ordered BiSbSe1.5Te1.5 (Cm); r2SCAN+D4; harmonic average of the effective mass of holes over crystal directions 0.093 m_0
Nb3CrC2 (Cm); PBE; N(E) within ~0.2 eV of EF 0.607 states/eV per atom